| compound | space group | case | method | remark | result |
|---|---|---|---|---|---|
| InGaZnO4 | P2/m | zinc-zinc pair (Zn_Ga–Zn_Ga), ordered cation arrangement, most stable geometry at each charge q | DD-r2SCAN | the supercell may bias an open shell's anisotropy; not checked against measurements | change in formation energy per unit tensile biaxial strain in the (001) plane for charge state -1 with the Fermi level at the valence band maximum -115 meV/%; strain derivative of the defect formation energy under uniaxial tension along [100], charge state -1, Fermi level at the VBM -5 meV/% |
| alpha-Al2O3 | R-3c | Fe on Al's site, in its lowest form at each charge | HSE06 | the supercell may bias an open shell's anisotropy; not checked against measurements | change in formation energy per unit tensile biaxial strain in the (001) plane for charge state -1 with the Fermi level at the valence band maximum -270 meV/%; strain sensitivity of the defect formation energy under [100] uniaxial tensile stress, signed minimum over orientations (q = -1, Fermi level at VBM) -99 meV/%; formation energy change per unit tensile strain under [100] uniaxial stress, highest value over orientations, q = -1, E_F at the valence band maximum -86 meV/% |